At the RPBE on rescaled rev-vdW-DF2 geometries level, substitutional Ge at the Co site 3.0 Å below the Co/Si-terminated CoSi(100) surface (remark: the same calculation in rev-vdW-DF2 missed its lab check on pure metals; the clean slab may be magnetic; metastable, as a structure with a displaced host atom lies over 1 eV lower) shows a substitution energy of Ge for Co relative to solid Ge and ferromagnetic bulk Co of 2.87 eV.

At the rev-vdW-DF2 level, the Ru(10-10) slab with a single W-for-Ru substitution at 0.7 Å depth (remark: this method missed its lab check on pure metals) shows a substitution energy E<sub>sub</sub> (W on the Ru site, elemental solid reference states) of -0.46 eV and an energy change on moving the impurity to this site from an equivalent site 4.6 Å below the surface of -0.20 eV.

According to BEEF-vdW on rescaled rev-vdW-DF2 geometries, substitutional Mo at the Ni site 3.3 Å below the Ni/Si-terminated NiSi(010) surface (lattice constants ordered b < a < c) (remark: the same calculation in rev-vdW-DF2 missed its lab check on pure metals) has a substitution energy of Mo for Ni relative to solid Mo and ferromagnetic bulk Ni of 1.43 eV and an energy change on moving the impurity to this site from an equivalent site 5.0 Å below the surface of -0.14 eV.

According to BEEF-vdW on rescaled rev-vdW-DF2 geometries, Sc-terminated ScSi(010) with one Si atom 0.4 Å below the surface replaced by W (axes c < a < b) (remark: the same calculation in rev-vdW-DF2 missed its lab check on pure metals) has a substitution energy E<sub>sub</sub> (W on the Si site, elemental solid reference states) of 3.63 eV.

According to rev-vdW-DF2, Mo substituting for one Ir atom 4.6 Å beneath the stepped Ir(211) surface (remark: this method missed its lab check on pure metals) has a substitution energy E<sub>sub</sub> (Mo on the Ir site, elemental solid reference states) of -1.12 eV.

At the RPBE on rescaled rev-vdW-DF2 geometries level, substitutional Hf at the Mo site 4.6 Å below the Si-terminated (10-11) surface of hexagonal MoSi<sub>2</sub> (remark: the same calculation in rev-vdW-DF2 missed its lab check on pure metals) shows a substitution energy E<sub>sub</sub> (Hf on the Mo site, elemental solid reference states) of 0.32 eV.

According to BEEF-vdW on rescaled rev-vdW-DF2 geometries, F in place of one Rh atom 5.2 Å below the Rh(110) surface (remark: the same calculation in rev-vdW-DF2 missed its lab check on pure metals) has a substitution energy of F for Rh (F referenced to gas-phase HF minus ½ H<sub>2</sub>, Rh to solid Rh) of 3.39 eV.

At the PBEsol on r2SCAN geometries level, Mo on Ti's site in amorphous TiN (mean over sites) (remark: not checked against measurements; a learned potential made the glass) shows a substitutional defect formation energy (bulk Mo and bulk Ti reservoirs) of 2.28 eV.